[rev-vdW-DF2] BSe in R-3m, sheet, 1 layer: CBM depth below vacuum = 2.97 eV